* Ga1 In1 O4 Zn1 (space group P2/m), rhenium on the gallium site, Ga and Zn ordered in rows, charge +3, spin 1/2, about Cs symmetry, nucleus: In with 6 O at 2.14 to 2.38 Å, 3.74 Å from the atom with the most spin: r2SCAN on HSE06 geometries e²Qq/h of ¹¹⁵In 226 MHz, local spin population from Voronoi analysis 0.006 electrons
* bixbyite In2O3 (space group Ia-3), Ni on In's site, charge -1, spin 1, on the In site with 6 O at a mean 2.18 Å, about S6 symmetry, nucleus: In with 6 O at 2.15 to 2.23 Å, 3.3 Å from the atom with the most spin, mean of 6 alike: r2SCAN on HSE06 geometries e²Qq/h of ¹¹⁵In -94.8 MHz, local spin population from Voronoi analysis 0.000 electrons
* O1 Zn1, indium on the zinc site next to a zinc vacancy, charge 0, spin 1/2, about C1 symmetry, nucleus: In with 4 O at 1.98 to 2.16 Å, part of the defect, 4.56 Å from the atom with the most spin: HSE06 e²Qq/h of ¹¹⁵In 263 MHz, quadrupolar asymmetry parameter η_Q 0.88, local spin population from Voronoi analysis 0.000 electrons
* m-HfO2, indium on the hafnium site, charge +1, spin 1, about C1 symmetry, nucleus: In with 7 O at 2.08 to 2.50 Å, part of the defect, 2.21 Å from the atom with the most spin: r2SCAN on HSE06 geometries (remark: a lower, rearranged state exists; the sign means little, as η is near 1) e²Qq/h of ¹¹⁵In 121 MHz